Simulation summary

Within HSE06 on r2SCAN geometries, a Zn atom (bonded to 3 O; to 4 O without the defect; 1.89 Å from the defect) at an O vacancy holding one H (charge -1; as H on metal; the missing O was bonded to 1 In and 3 Zn; nearest metals In at 1.5 Å, Zn at 1.8 Å, Zn at 1.9 Å, Zn at 2.2 Å and In at 3.3 Å) in In-Zn-O in the amorphous phase (In:Zn at. ratio 1:3) (remark: such values missed their lab check; a learned potential made the glass; it may ionize in a larger cell; metals trap two of the electrons, and in HSE06 such forms are almost never as stable as charge +1) is found to have a zinc-67 quadrupolar coupling C_Q of 17.7 MHz.
A Zn atom (bonded to 4 O; 3.86 Å from the defect) at an O vacancy holding one H (charge +1; as H on metal; the missing O was bonded to 4 Zn; nearest metals Zn at 1.9 Å, Zn at 1.9 Å, Zn at 2.1 Å, Zn at 2.6 Å and Zn at 3.2 Å) in In-Zn-O in the amorphous phase (In:Zn at. ratio 1:5) was studied in LAK on r2SCAN geometries (remark: such values missed their lab check; a learned potential made the glass), where its zinc-67 quadrupolar coupling C_Q equals -24.9 MHz.
Within HSE06 on r2SCAN geometries, a Zn atom (bonded to 4 O; 3.76 Å from the defect) at an O vacancy (charge +2; the missing O was bonded to 1 In and 3 Zn; nearest metals Zn at 1.9 Å, Zn at 2.3 Å, In at 2.3 Å, Zn at 2.6 Å and Zn at 2.9 Å) in amorphous In-Zn oxide (In:Zn = 1:2) (remark: such values missed their lab check; a learned potential made the glass) is found to have a zinc-67 quadrupolar coupling C_Q of 10.5 MHz.
Within LAK on r2SCAN geometries, a Zn atom (bonded to 4 O at 1.88 to 2.08 Å) in amorphous 1:4:1 indium-gallium-zinc oxide (undefected host, quenched structure no. 6) (remark: such values missed their lab check; a learned potential made the glass) is found to have a zinc-67 quadrupolar coupling C_Q of -26.1 MHz.
A Zn atom (bonded to 4 O at 1.85 to 2.37 Å) in Ga-Zn-O in the amorphous phase (Ga:Zn at. ratio 1:5) (undefected host, quenched structure no. 6) was studied in r2SCAN with semicore states (remark: such values missed their lab check; a learned potential made the glass), where its zinc-67 quadrupolar coupling C_Q equals -41.9 MHz.
A Zn atom (bonded to 4 O at 1.94 to 2.27 Å) in Ga-Zn-O in the amorphous phase (Ga:Zn at. ratio 2:1) (undefected host, quenched structure no. 5) was studied in LAK on r2SCAN geometries (remark: such values missed their lab check; a learned potential made the glass; the sign means little, as η is near 1), where its zinc-67 quadrupolar coupling C_Q equals 22.4 MHz.
A Zn atom (bonded to 4 O; 3.16 Å from the defect) at an O vacancy with one H 2.2 Å away (charge -1; as H on metal; the missing O was bonded to 1 Ga and 2 Zn; the metals nearest to the vacant site are In at 1.6 Å, In at 1.8 Å, Ga at 2.5 Å, Zn at 2.6 Å and Zn at 3.2 Å) in amorphous 2:1:3 indium-gallium-zinc oxide was studied in LAK on r2SCAN geometries (remark: such values missed their lab check; a learned potential made the glass; the structure isn't a minimum in HSE06; metals trap two of the electrons, and in HSE06 such forms are almost never as stable as charge +1; includes a lasting rearrangement of the glass), where its zinc-67 quadrupolar coupling C_Q equals 20.7 MHz.
A Zn atom (bonded to 5 O at 1.97 to 2.20 Å) in amorphous 1:3:2 indium-gallium-zinc oxide (undefected host, quenched structure no. 6) was studied in r2SCAN with semicore states (remark: such values missed their lab check; a learned potential made the glass), where its zinc-67 quadrupolar coupling C_Q equals 17.0 MHz.
Within HSE06 on r2SCAN geometries, a Zn atom (bonded to 4 O; 3.70 Å from the defect) at an O vacancy holding two H (charge +2; as one H on metal and a hydroxyl; the missing O was bonded to 1 In, 1 Ga and 2 Zn; nearest metals Ga at 1.9 Å, Zn at 2.0 Å, In at 2.6 Å, Ga at 3.3 Å and Zn at 3.5 Å) in amorphous 1:1:4 indium-gallium-zinc oxide (remark: such values missed their lab check; a learned potential made the glass; the structure isn't a minimum in HSE06) is found to have a zinc-67 quadrupolar coupling C_Q of 36.5 MHz.
A Zn atom (bonded to 4 O at 1.97 to 2.06 Å) in Ga-Zn-O in the amorphous phase (Ga:Zn at. ratio 1:2) (undefected host, quenched structure no. 3) was studied in r2SCAN with semicore states (remark: such values missed their lab check; a learned potential made the glass), where its zinc-67 quadrupolar coupling C_Q equals 18.8 MHz.
A Zn atom (bonded to 4 O; 3.09 Å from the defect) at interstitial H (charge +1; as a hydroxyl; nearest metals Zn at 2.4 Å, Zn at 2.4 Å, Zn at 2.5 Å, In at 2.8 Å and Ga at 2.8 Å) in amorphous 1:3:6 indium-gallium-zinc oxide was studied in r²SCAN (remark: such values missed their lab check; a learned potential made the glass; includes a lasting rearrangement of the glass), where its zinc-67 quadrupolar coupling C_Q equals -16.4 MHz and its EFG asymmetry parameter η equals 0.29.
A Zn atom (bonded to 3 O; to 4 O without the defect; 1.83 Å from the defect) at an O vacancy (charge 0; the missing O was bonded to 2 In and 2 Zn; nearest metals Zn at 1.8 Å, In at 1.9 Å, Zn at 2.1 Å, In at 2.4 Å and Ga at 3.4 Å) in amorphous In-Ga-Zn oxide (In:Ga:Zn = 4:2:3) was studied in HSE06 on r2SCAN geometries (remark: such values missed their lab check; a learned potential made the glass), where its zinc-67 quadrupolar coupling C_Q equals -14.3 MHz.
Within LAK on r2SCAN geometries, a Zn atom (bonded to 4 O; 2.40 Å from the defect) at interstitial H (charge -1; as a hydroxyl; nearest metals Zn at 2.3 Å, Zn at 2.4 Å, Zn at 2.5 Å, In at 2.5 Å and Zn at 2.8 Å) in amorphous In-Ga-Zn oxide (In:Ga:Zn = 5:1:6) (remark: such values missed their lab check; a learned potential made the glass; it may ionize in a larger cell; metals trap two of the electrons, and in HSE06 such forms are almost never as stable as charge +1) is found to have a zinc-67 quadrupolar coupling C_Q of 16.4 MHz.
Within LAK on r2SCAN geometries, a Zn atom (bonded to 4 O; 2.95 Å from the defect) at an O vacancy (charge +2; the missing O was bonded to 3 Ga; nearest metals Ga at 1.8 Å, Ga at 2.2 Å, Ga at 2.5 Å, Zn at 2.9 Å and Zn at 3.8 Å) in Ga-Zn-O in the amorphous phase (Ga:Zn at. ratio 1:1) (remark: such values missed their lab check; a learned potential made the glass; includes a lasting rearrangement of the glass) is found to have a zinc-67 quadrupolar coupling C_Q of -23.9 MHz.
Within LAK on r2SCAN geometries, a Zn atom (bonded to 5 O; 3.96 Å from the defect) at an O vacancy with one H 2.3 Å away (charge -1; as H on metal; the missing O was bonded to 1 In and 3 Zn; the metals nearest to the vacant site are In at 1.5 Å, Zn at 1.7 Å, Zn at 1.9 Å, Zn at 2.4 Å and Zn at 3.4 Å) in In-Zn-O in the amorphous phase (In:Zn at. ratio 1:1) (remark: such values missed their lab check; a learned potential made the glass; it may ionize in a larger cell; metals trap two of the electrons, and in HSE06 such forms are almost never as stable as charge +1; the sign means little, as η is near 1) is found to have a zinc-67 quadrupolar coupling C_Q of -20.3 MHz.
Within r2SCAN with semicore states, a Zn atom (bonded to 4 O at 1.92 to 2.14 Å) in amorphous In-Ga-Zn oxide (In:Ga:Zn = 3:2:1) (defect-free, quenched sample 3) (remark: such values missed their lab check; a learned potential made the glass) is found to have a zinc-67 quadrupolar coupling C_Q of 26.0 MHz.
A Zn atom (bonded to 5 O; to 4 O without the defect; 2.50 Å from the defect) at interstitial H (charge -1; as a hydroxyl; nearest metals Ga at 2.2 Å, Zn at 2.5 Å, Ga at 2.5 Å, Ga at 2.7 Å and Ga at 3.1 Å) in Ga-Zn-O in the amorphous phase (Ga:Zn at. ratio 5:1) was studied in r²SCAN (remark: such values missed their lab check; a learned potential made the glass; metals trap two of the electrons; includes a lasting rearrangement of the glass), where its zinc-67 quadrupolar coupling C_Q equals 21.9 MHz and its EFG asymmetry parameter η equals 0.52.
A Zn atom (bonded to 4 O; 3.84 Å from the defect) at interstitial H (charge +1; as a hydroxyl; nearest metals Zn at 2.4 Å, In at 2.5 Å, Zn at 2.5 Å, In at 2.9 Å and Zn at 3.1 Å) in In-Zn-O in the amorphous phase (In:Zn at. ratio 2:1) was studied in r²SCAN (remark: such values missed their lab check; a learned potential made the glass), where its zinc-67 quadrupolar coupling C_Q equals 35.1 MHz and its EFG asymmetry parameter η equals 0.41.
Within LAK on r2SCAN geometries, a Zn atom (neighbours O at 1.95, 1.96, 1.97 and 2.00 Å; nearest metal In at 3.02 Å; 2.5 Å from the defect) at interstitial H (charge +1; as a hydroxyl; nearest metals Zn at 2.5 Å, In at 2.6 Å, In at 2.6 Å, In at 3.3 Å and Zn at 3.4 Å) in amorphous In-Ga-Zn oxide (In:Ga:Zn = 4:1:1) (remark: such values missed their lab check; a learned potential made the glass) is found to have a zinc-67 quadrupolar coupling C_Q of 15.0 MHz and an EFG asymmetry parameter η of 0.65.
A Zn atom (bonded to 4 O at 1.88 to 2.06 Å) in amorphous 1:2:1 indium-gallium-zinc oxide (undefected host, quenched structure no. 5) was studied in LAK on r2SCAN geometries (remark: such values missed their lab check; a learned potential made the glass), where its zinc-67 quadrupolar coupling C_Q equals 30.8 MHz.
A Zn atom (bonded to 4 O; 3.43 Å from the defect) at an O vacancy with one H 2.5 Å away (charge -1; as H on metal; the missing O was bonded to 2 Ga and 1 Zn; the metals nearest to the vacant site are Ga at 1.4 Å, Zn at 1.6 Å, Ga at 2.9 Å, Ga at 3.4 Å and Zn at 3.4 Å) in amorphous 2:3:1 indium-gallium-zinc oxide was studied in r²SCAN (remark: such values missed their lab check; a learned potential made the glass; metals trap two of the electrons, and in HSE06 such forms are almost never as stable as charge +1; the sign means little, as η is near 1), where its zinc-67 quadrupolar coupling C_Q equals 21.1 MHz and its EFG asymmetry parameter η equals 0.95.
A Zn atom (bonded to 4 O; 3.78 Å from the defect) at an O vacancy with one H 4.0 Å away (charge +1; as H on metal; the missing O was bonded to 1 In and 2 Zn; the metals nearest to the vacant site are Zn at 1.8 Å, In at 2.2 Å, Zn at 2.3 Å, In at 2.8 Å and Ga at 3.1 Å) in a-InGaZnO4 obtained at a quenching rate of 270 K ps⁻¹ was studied in r²SCAN (remark: such values missed their lab check; a learned potential made the glass; includes a lasting rearrangement of the glass), where its zinc-67 quadrupolar coupling C_Q equals 32.0 MHz and its EFG asymmetry parameter η equals 0.23.